Simulation summary

Crystal  Symmetry  System  Functional  Remark  Result
half-Heusler MgCuSb  -  +3% (001) biaxial strain  PBEsol  without LO-TO splitting  highest-frequency Γ mode without LO–TO splitting 233 1/cm
Pb₄SSeTe₂  Pmm2  -  HSE06  -  theoretical E_gap 0.8 eV
Ir₆CoNi  C2/m  parallel spin configuration  PBEsol  -  cell volume per atom 13 Å³ per atom
Pb₃Te₄  R3̄m  -  vdW-DF3-opt1  doubtful: it includes the strain energy of another functional's geometry  heat of formation -0.2 eV per atom
C4H6N4O3Te2  P-1  -  HSE06+D3(BJ)  doubtful  mh* (harmonic average over directions) 2.813 m0
NbMn₂Fe  P4/mmm  keeping the NbRu₂Fe lattice  PBEsol  -  density of states N(E) averaged over approximately EF ± 0.2 eV 1.428 states/eV per atom; average vF 2.388 10⁵ m/s; spin polarisation in the vicinity of the Fermi level 9.24 %; maximum local spin moment 2.295 Bohr magnetons; magnetocrystalline anisotropy energy density (positive for an easy axis) -0.061 MJ/m³; orbital magnetic moment of the most magnetic element 0.058 Bohr magnetons
Ga₂SiO  I4̄2d  -  LDA  doubtful: it includes the strain energy of another functional's geometry  heat of formation -0.6 eV per atom
Be₃CdHg₃S₇  R3m  -  PBEsol  -  theoretical E_gap 0.3 eV
CsHgAs₃O₆  R3  -  mBJ  -  mh* (harmonic average over directions) 1.047 m0
Mg2OS  I-42d  -  r2SCAN  -  cell volume per atom 16 Å³ per atom
Ba₂TiSnO₆  P4/mmm  strained +3.6% in shear between [001] and [110]  PBEsol  -  electron band mass 0.39 m0
FeCo₆Ni₂  Immm  -  r2SCAN  -  b lattice parameter 7.338 Å; cell length c 10.85 Å; ρ 8.970 g/cm^3
GeBi₂Te₄  R3m  R3m atomic arrangement with 30% mixed pairs  HSE06  doubtful: it includes the strain energy of another functional's geometry  energy relative to the R3̄m ordering with 40% unlike pairs 8.707 meV/atom
Y₂Ni₃ZnGe₄  P4̄m2  -  HSE06  -  cell volume per atom 16 Å³ per atom
Au₄InSb₃  Cmmm  (010) in-plane biaxial strain of +1.5%, no out-of-plane cell relaxation  BEEF-vdW  -  density of states N(E) averaged over approximately EF ± 0.2 eV 0.508 states/eV per atom; elastic strain energy 4.860 meV/atom; average in-plane normal stress (+ tensile, − compressive) 2.021 GPa
CrWP₈  C2  -  PET-OMat-S (machine-learned potential)  -  bulk modulus 122 GPa
hexagonal La₂O₂S  -  +3% (0001) biaxial strain  optB86b-vdW  -  elastic strain energy 18.14 meV/atom; average in-plane normal stress (+ tensile, − compressive) 4.774 GPa
In4Ga2P5As  P3m1  -  r2SCAN  -  theoretical minimum direct energy gap 0.505 eV
WAsS₅  C2/c  -  PBEsol  -  cell volume per atom 21 Å³ per atom
Co₂OS  Pmmn  keeping the Mg₂OS lattice  PBEsol  -  density of states N(E) averaged over approximately EF ± 0.2 eV 1.368 states/eV per atom; spin polarisation in the vicinity of the Fermi level -62.84 %; maximum local spin moment 1.981 Bohr magnetons
Mo₅Re  C2/m  -  r2SCAN  -  theoretical E_gap 0.0 eV
Pb₆SnO₈  Fm3̄m  -  r2SCAN  -  Voigt–Reuss–Hill shear modulus 42.64 GPa; Young's modulus (Voigt–Reuss–Hill average) 111.4 GPa; stiffness matrix element C11 164.6 GPa; stiffness matrix element C12 61.50 GPa; stiffness matrix element C44 37.56 GPa
C₃H₃IN₂O₃  P2₁/m  -  rVV10  -  cell volume per atom 13 Å³ per atom
SnS₂O₈  C2/m  under 1 GPa pressure  GW (G0W0 from HSE06)  -  theoretical minimum direct energy gap 6.503 eV